Simulation summary

Calculations on a neutral palladium-site vacancy (site 3 of 5) in GaPd14Cr (P4/mmm, tetragonal) (32 atoms/cell) with r²SCAN+rVV10 yield an electronic DOS in a window of about ±0.4 eV centered on the Fermi energy of 1.179 states/eV per atom, a spin polarization ratio near the Fermi energy of 22.62 % and a highest spin magnetic moment among all atomic sites of 3.422 Bohr magnetons.
With r²SCAN, we obtain for a tantalum-for-copper substitution in CsCl-type CuPd (site fraction 1/16) an electronic DOS in a window of about ±0.4 eV centered on the Fermi energy of 0.384 states/eV per atom.
With HSE06+D3(BJ), we obtain for W3TaS5Se3 (P1, triclinic) an electronic DOS in a window of about ±0.4 eV centered on the Fermi energy of 0.181 states/eV per atom.
With HSE06, we obtain for a silicon-for-arsenic substitution in Pd3As (P1, triclinic) (site fraction 1/8) an electronic DOS in a window of about ±0.4 eV centered on the Fermi energy of 0.322 states/eV per atom.
Calculations on a neutral titanium-site vacancy (site 1 of 5) in Sn3InTi12 (Pmmm, orthorhombic) (32 atoms/cell) with r²SCAN yield an electronic DOS in a window of about ±0.4 eV centered on the Fermi energy of 1.356 states/eV per atom.
Calculations on Cd substituting for Ca in BaCaLa2Rh (P2/m) (1 in 6) with r²SCAN+D3(BJ)-ATM yield an electronic DOS in a window of about ±0.4 eV centered on the Fermi energy of 0.931 states/eV per atom.
With r²SCAN, we obtain for a neutral Ti vacancy in 3R-LiTiS2 (R-3m) (52-atom cell) an electronic DOS in a window of about ±0.4 eV centered on the Fermi energy of 0.443 states/eV per atom.
With GAM, we obtain for a nickel-for-germanium substitution in WGe2 (I4/mmm, tetragonal) (25% Ni substitution) an electronic DOS in a window of about ±0.4 eV centered on the Fermi energy of 0.846 states/eV per atom.
Calculations on Mg substituting for Zr in ZrS (P4/nmm) (12.5% Mg) with HSE12s yield an electronic DOS in a window of about ±0.4 eV centered on the Fermi energy of 0.420 states/eV per atom.
Calculations on PdBaSiGe2 (I4mm, tetragonal) with PBEsol yield an electronic DOS in a window of about ±0.4 eV centered on the Fermi energy of 0.341 states/eV per atom.
With r²SCAN, we obtain for Zr2MoRh (Fm-3m) (remark: doubtful) an electronic DOS in a window of about ±0.4 eV centered on the Fermi energy of 0.815 states/eV per atom.
With HSE12s, we obtain for a gold-for-rhodium substitution (next to 12 Nb and 2 Rh) in Rh3Nb13 (Amm2, orthorhombic) (site fraction 1/6) an electronic DOS in a window of about ±0.4 eV centered on the Fermi energy of 0.687 states/eV per atom.